Computed values

La2Ag3In (Cm) was studied in r2SCAN, where its dimensionless electron–phonon coupling λ_el-ph equals 0.501 and its electron mean free path λ (300 K) equals 3.692 nm.
NaScSSe (P3m1) was studied in WC (remark: doubtful), where its hole effective mass (harmonic mean over directions) equals 0.435 m_e.
lutetium niobate (LuNbO4) (Cmc2_1) was studied in PBEsol, where its static k value equals 30. Experiment gives LuNbO4 (C2/c) a static permittivity of 17.4 (ceramic, microwave frequency (GHz)).
CoCuCrS4 (P222) was studied in BEEF-vdW, where its formation energy per atom equals -0.5 eV per atom.
Within PET-OMat-S (machine-learned potential), Ta2In (I4/mmm) (on the lattice of V2In) is found to have a frequency of the lowest Γ-point optical mode (negative values denote imaginary frequencies) of 174.3 cm^-1.
Within PBEsol, ordered Zn0.25Mg0.75S0.75Se0.25 (R3m) (+1% biaxial strain in the (11-20) plane) is found to have an E_strain of 1.377 meV/atom and a direction-averaged in-plane stress σ_ip (positive for tension) of 0.982 GPa.
MgTe (F-43m) was studied in r2SCAN+rVV10, where its energy per atom referenced to the R3m structure equals 0.15 meV/atom.
Ti2CAs (R-3m) was studied in TPSS, where its formation energy per atom equals -0.9 eV per atom.
AgTaCl6 (R-3) (+1.5% biaxial strain in the (0001) plane, other dimensions held) was studied in PBEsol (remark: without LO-TO splitting), where its ω_max(Γ) equals 370 cm^-1.
Within PBEsol, YTiPtPd (F-43m) is found to have a formation energy per atom of -0.7 eV per atom.
Within HSE06, GaAl5P5As (Cm) is found to have a calculated minimum direct band gap of 2.546 eV.
copper(II) sulfate (CuSO4) (I-4) (on the lattice of AgSO4) was studied in vdW-DF-cx+U, where its largest atomic spin magnetic moment equals 0.696 Bohr magnetons. In experiments on unstrained CuSO4 (CuSO4 type, Pnma), the ordered moment is 0.8 μB (for Cu, neutron diffraction).
Within HSE06, Cu2GaAlSe4 (I-4) (+1.8% shear strain between [110] and [001]) is found to have a calculated band gap E_g of 1.8 eV. Measurements on unstrained CuAl0.5Ga0.5Se2 (alloy) find a band gap of 2.21 eV (single crystal, 10 K, from A exciton series, wavelength-modulated reflectivity).
Pt2Si (P-62m) was studied in r2SCAN+SOC, where its electronic DOS in a window of about ±0.2 eV centered on the Fermi energy equals 0.202 states/eV per atom.
B5N2As3 (R3m) (at 3 GPa) was studied in HSE03 (remark: doubtful), where its calculated minimum direct band gap equals 0.232 eV.
Mg6Ga3Si2Ge (C2) (-2.4% biaxial strain in the (001) plane) was studied in BEEF-vdW, where its average volume per atom equals 19 Å³ per atom.